Q: What does r²SCAN give for an H atom (of a hydroxyl; nearest O at 0.968 and 2.41 Å; its O has Ga at 1.96 Å (which has 5 O), Zn at 1.98 Å (4 O)) at interstitial H (charge -1; as a hydroxyl; nearest metals Ga at 2.4 Å, Zn at 2.5 Å, Ga at 3.1 Å, Ga at 3.6 Å and Zn at 3.6 Å) in amorphous InGaZnO4 of low density (5.24 g/cm³) (remark: such values missed their lab check, which had only other elements; a learned potential made the glass; it may ionize in a larger cell; metals trap two of the electrons, and in HSE06 such forms are almost never as stable as charge +1; includes a lasting rearrangement of the glass)?
A: The ²H quadrupole coupling C_Q (eQV_zz/h) is 0.292 MHz and the quadrupolar asymmetry parameter η_Q is 0.06.

Q: What does RPA+rSE@PBEsol//r2SCAN+rVV10 give for SiCl4/a-SiO2 (4.1 F nm⁻²) (coverage 0.69 per nm², intact) (remark: not checked against measurements; one small patch, and a learned potential made the glass; the surface is metastable, as it has a lower form)?
A: The binding energy to the surface (negative if bound) is -0.45 eV.

Task: estimate the ωB97M-V//ωB97X-D3(BJ) result for loss of H⁺ from gas-phase CH2⁺ leaving neutral CH (remark: not checked against measurements).
Answer: reaction energy for dissociation at 0 K 7.47 eV

Q: What does PBE0-D3(BJ)//ωB97X-D3(BJ) give for dissociative electron attachment to gas-phase ZrH3Cl yielding Cl⁻ and ZrH3 (remark: not checked against measurements)?
A: The thermochemical threshold at 0 K is 1.71 eV.

Q: What does r²SCAN give for a Ga atom (bonded to 5 O; 3.79 Å from the defect) at an O vacancy (charge 0; the missing O was bonded to 3 Ga; nearest metals Ga at 1.6 Å, Ga at 1.6 Å, Ga at 2.4 Å, Ga at 3.2 Å and Zn at 3.4 Å) in amorphous In-Ga-Zn oxide (In:Ga:Zn = 1:2:1) (remark: not checked against measurements; a learned potential made the glass; with the core hole its sign may differ)?
A: The Ga 1s BE shift (initial state only) vs. mean Ga BE of the defect-free film is 0.22 eV and the Ga 1s binding energy shift in the initial-state approximation, relative to the same atom without the defect is -0.02 eV.

Task: estimate the RPBE on r2SCAN+rVV10 geometries result for one Mo atom on free-standing monolayer 1H-MoS2 with O substituting both S atoms of one column (remark: not checked against measurements; assumes that the spin changes freely).
Answer: penetration barrier through the sheet from the most stable site 3.70 eV

Task: estimate the HSE06 result for Mg-W co-doped wurtzite AlN with 6.25% Mg and 2.08% W on the cation sites (stress-free, one quasi-random Al44Mg3WN48 cell) (remark: not checked against measurements).
Answer: cell length a 3.131 angstrom and c-axis length 4.983 angstrom

Task: estimate the PBEsol on r2SCAN+rVV10 geometries result for perovskite BaTiO3 with 5 Zr for Ti in 8 formula units (one quasi-random cell, stress-free, space group Amm2, pseudocubic axes a ≤ b ≤ c) (remark: not checked against measurements; functionals give different space groups).
Answer: average zirconium Born charge along a 6.44 e, mean Born charge of zirconium in the b direction 6.26 e, mean cc component of the Born effective charge tensor of Zr 6.26 e, average oxygen Born charge along a -3.02 e, mean Born charge of oxygen in the b direction -2.91 e and mean cc component of the Born effective charge tensor of O -2.91 e

Q: What does CCSD(T)//PBE0-D3(BJ) give for the gas-phase reaction W2Cl10 → 2 WCl5 (remark: not checked against measurements; spin-orbit coupling is treated only roughly; a ground state's spin is unsure)?
A: The enthalpy of dissociation at 298 K is 77.1 kJ mol⁻¹.

Task: estimate the r2SCAN on HSE06 geometries result for a native O interstitial in C-type yttrium oxide (charge +1, spin 1/2, about C1 symmetry, nucleus: O with 4 Y at 2.25 to 2.32 Å, 2.75 Å from the atom with the most spin).
Answer: C_Q(¹⁷O) -1.02 MHz and net spin within the atom's Voronoi cell 0.034 electrons

Q: What does PBEsol ΔSCF on r2SCAN+rVV10 geometries give for a Cl atom (in Cl3Hf; bonded to Hf; one of 2 alike) of the adsorbed product of the step O-H* + HfCl4 → O-HfCl3* + HCl on hydroxylated monoclinic HfO2(001), with 7.6 bridging OH per nm² (coverage 0.95 per nm²) (remark: not checked against measurements; the product may have lower forms)?
A: The Cl 2p3/2 binding energy minus that of Cl bonded to Hf in gaseous HfCl4 is -2.78 eV.

Q: What does transition-state theory on optB88-vdW//r2SCAN+rVV10 give for the reaction H2 → H* + H* (with one H going to the surface's N) on bare cubic TaN(100), distorted (1.54 nm² cell, gas at 10 Pa) (remark: r2SCAN+rVV10 missed its lab check on barriers; a structure isn't fully relaxed; its electronic state is in doubt; the ideal slab's distortion is peculiar to this cell; with estimated vibrations)?
A: The log10 of the surface reaction rate constant relative to the adsorbed state, k in s⁻¹, T = 250 °C is 6.8.